According to DD-RSH-CAM with spin-orbit coupling, CsTlCl3 [Fm-3m] has a calculated excess of the least direct gap over the band gap by DD-RSH-CAM of 0.70 eV.

According to DD-RSH-CAM with spin-orbit coupling, Pb2InBr5 [I4/mcm] has a calculated excess of the least direct gap over the band gap by DD-RSH-CAM of 0.07 eV.

According to DD-RSH-CAM with spin-orbit coupling, Rb2Se (dirubidium selenide) [P-62m] has a calculated excess of the least direct gap over the band gap by DD-RSH-CAM of 0.00 eV.

At the DD-RSH-CAM with spin-orbit coupling level, Hg4CdS5 [C2] shows a calculated excess of the least direct gap over the band gap by DD-RSH-CAM of 0.00 eV.

According to DD-RSH-CAM with spin-orbit coupling, La2TaSbO8 [P2] has a calculated excess of the least direct gap over the band gap by DD-RSH-CAM of 0.00 eV.

At the DD-RSH-CAM level, NaPF6 (sodium hexafluorophosphate) [R3] shows a calculated excess of the least direct gap over the band gap by DD-RSH-CAM of 0.07 eV.

At the DD-RSH-CAM level, LiBePO4 (lithium beryllium phosphate) [I-4] shows a calculated excess of the least direct gap over the band gap by DD-RSH-CAM of 0.51 eV.

At the DD-RSH-CAM with spin-orbit coupling level, Tl2BiF5 [P2_1/m] shows a calculated excess of the least direct gap over the band gap by DD-RSH-CAM of 0.03 eV.

At the DD-RSH-CAM with spin-orbit coupling level, Cs3Bi [Fm-3m] shows a calculated excess of the least direct gap over the band gap by DD-RSH-CAM of 0.45 eV.

At the DD-RSH-CAM with spin-orbit coupling level, NaCaY2F9 [P6_3] shows a calculated excess of the least direct gap over the band gap by DD-RSH-CAM of 0.01 eV.

According to DD-RSH-CAM with spin-orbit coupling, CaCd(CO3)2 [R32] has a calculated excess of the least direct gap over the band gap by DD-RSH-CAM of 0.84 eV.

According to DD-RSH-CAM with spin-orbit coupling, Zr2N2Se [P6_3/mmc] has a calculated excess of the least direct gap over the band gap by DD-RSH-CAM of 1.36 eV.

According to DD-RSH-CAM with spin-orbit coupling, NaCaYF6 [P3] has a calculated excess of the least direct gap over the band gap by DD-RSH-CAM of 0.00 eV.

At the DD-RSH-CAM level, LiAlH4 (lithium alanate) [P3_121] shows a calculated excess of the least direct gap over the band gap by DD-RSH-CAM of 0.40 eV.

At the DD-RSH-CAM with spin-orbit coupling level, Ba2CdP2 [Cmc2_1] shows a calculated excess of the least direct gap over the band gap by DD-RSH-CAM of 0.00 eV.

According to DD-RSH-CAM with spin-orbit coupling, wurtzite AlAs [P63mc] has a calculated excess of the least direct gap over the band gap by DD-RSH-CAM of 0.15 eV.